Q: What does EAM (force field) give for beta-nickel monoaluminide (+1.5% biaxial strain in (001), no Poisson relaxation) (remark: without LO-TO splitting)?
A: The highest phonon wavenumber at q = 0 (without LO–TO splitting) is 310 1/cm.